PBEsol on HSE06 geometries run on alpha-Al2O3, O vacancy complexed with Y incorporated on the Al sublattice, charge +1, spin 1/2, about C1 symmetry, nucleus: Al with 5 O at 1.75 to 1.97 Å, 3.83 Å from the atom with the most spin (remark: the isotropic part lacks core polarization) finished: isotropic component of the aluminum-27 hyperfine interaction = 32.9 MHz, b(²⁷Al) = (A∥ − A_iso)/2 = 5.21 MHz
DFT (PBEsol) run on HfO2(-111) (monoclinic, hydroxylated, terminal OH 2.3/nm², bridging OH 2.3/nm²), band of the torsion of OH bonded to Hf (mixed with the Hf-O stretch of OH bonded to Hf; one mode per cell) at the reacting site before the step O-H* + GaEt3 → O-GaEt2* + C2H6, supercell cross-section 1.3 nm² (remark: such values missed their lab check in r2SCAN+rVV10) finished: harmonic vibrational wavenumber ν̃ = 537 cm-1
r2SCAN+rVV10 run on (001)-oriented In0.5Ga0.5P (2×2 surface, H-covered), reaction Zn(C2H5)2(g) + H* → ZnC2H5* + C2H6(g) (exchange with a surface group; the molecule's C atom bonds to the surface group's H atom, and the rest of the molecule stays on the surface) at a surface P atom, every dimer carrying one H, 1.28 nm² lateral cell (remark: one random arrangement of the alloy) finished: TS bond length of the new C-H bond = 1.54 Å, saddle-point distance R(Zn···C) of the bond broken in the reaction = 2.11 Å, saddle-point distance R(P···H) of the bond broken in the reaction = 1.64 Å, lower limit for the imaginary reaction-coordinate frequency of the activated complex = 923 cm-1
hybrid DFT (HSE06) run on bixbyite In2O3 (Ia-3), Ti on In's site next to Zn on In's site, charge +1, spin 1/2, on the In site with 6 O at a mean 2.19 Å and the In site with 6 O at a mean 2.19 Å, about C1 symmetry, nucleus: In with 6 O at 2.15 to 2.19 Å, 2.16 Å from the atom with the most spin (remark: a lower, rearranged state exists; the isotropic part lacks core polarization) finished: Fermi contact hyperfine parameter a of ¹¹⁵In = -119 MHz, anisotropic ¹¹⁵In hyperfine interaction constant b (A∥ = a + 2b) = -3.29 MHz
PBEsol on HSE06 geometries run on zinc blende InP, In vacancy complexed with N incorporated on the P sublattice, charge -2, spin 1/2, about Cs symmetry, nucleus: P with 3 In at 2.55 to 2.56 Å, with the most spin finished: local spin population from Voronoi analysis = 0.578 electrons
r2SCAN ΔSCF on r2SCAN+rVV10 geometries run on amorphous SiO2 surface with F at an areal density of 4.1 atoms/nm², C atom (bonded to 3 H and O; one of 4 alike) of intact adsorbed Hf(OMe)4, coverage = 0.69/nm2 (remark: not checked against measurements; one small patch, and a learned potential made the glass; the surface is metastable, as it has a lower form; at best metastable, as a reacted form is lower) finished: C 1s BE shift referenced to C with 3 H and one O as bonded neighbours in Hf(OMe)4 vapour = 0.39 eV, initial-state part of the C 1s shift (relative to C bonded to 3 H and O in gaseous Hf(OMe)4) = 1.01 eV, final-state (screening) part of the C 1s shift (relative to C bonded to 3 H and O in gaseous Hf(OMe)4) = -0.62 eV
optB88-vdW//rev-vdW-DF2 run on splitting of SiCl2CH3* into CH3* + SiCl2* on the mixed silicon/titanium-terminated Ti5Si3(0001) surface (remark: the same calculation in rev-vdW-DF2 missed its lab check; the program warned about an electronic state) finished: activation barrier relative to the adsorbed reactant = 1.68 eV
PBE0-D3(BJ)/SMD//B3LYP-D4 run on cleavage of the Si–Si bond in the Si cluster model SiH(SiH3)2-SiH3 by aqueous F⁻, 4 additional explicit H₂O, etchant at 1 mol L⁻¹, associative reaction path (remark: this method missed its lab check; the change with temperature is unreliable) finished: per-bond log10 TST rate (rate in s⁻¹) for 1 M etchant at T = 80 °C = -6.1
HSE06 ΔSCF on r2SCAN+rVV10 geometries run on clean MgO(100), surface Mg atom (bonded to 4 O, and to F of the adsorbate; 0.1 Å below the adsorbate-free surface's top heavy atom; one of 2 alike) beside the adsorbed product of the step WF6 → WF5* + F*, coverage = 0.71/nm2 (remark: its lab check passed, but had no case like this; the product may have lower forms) finished: Mg 2p3/2 binding energy shift relative to the substrate peak = 1.23 eV
ωB97M-V/SMD//B3LYP-D4 run on Si-N cleavage reaction in silicon nitride wet etching by aqueous H2F3⁻ (model cluster Si(NH2)F2-NHSiH3), 3 additional explicit H₂O, etchant at 1 mol L⁻¹, associative reaction path (remark: this method missed its lab check) finished: ΔG of the reactant complex vs. separated reactants (25 °C) = 26.8 kJ mol⁻¹, G(TS1) − G(separated reactants) for Si–F bond formation with H transfer at 25 °C = 34.2 kJ mol⁻¹, free-energy difference at 25 °C (first intermediate, an adduct, minus separated reactants) = -2.0 kJ mol⁻¹, free energy of the second transition state (3 hydrogen transfers) with respect to the isolated reactants at 25 °C = 12.6 kJ mol⁻¹, Gibbs free energy of the second intermediate (adduct) relative to the separated reactants at 25 °C = -47.4 kJ mol⁻¹, ΔG‡ for Si-O bond formation via TS3 measured from the separated reactants at 25 °C = -18.9 kJ mol⁻¹
DFT (r2SCAN) run on O-site C with added H close to the a-Al2O3/a-InGaZn4O7 interface, 1.9 Å from interface 1 on the amorphous InGaZn4O7 side (remark: one site in one model; one charge is only metastable; the passivant doesn't stay bonded at the defect; includes a wider rearrangement of the stack; an unsure charge correction; the same calculation in HSE06 missed its lab check) finished: (+5/+4) charge transition level above the VBM of amorphous InGaZn4O7 = 2.65 eV
DFT (r2SCAN) run on zinc-blende ZnSe (F-43m), vacancy of Se next to a vacancy of Zn, in its lowest form at each charge (remark: one charge would lose its carrier to a band; not checked against measurements) finished: (+/0) donor level above the valence band = -0.08 eV, pressure coefficient of the (+1/0) transition level relative to the valence band maximum = -13 meV/GPa, pressure coefficient of the energy separation from the (+1/0) level up to the CBM = 79 meV/GPa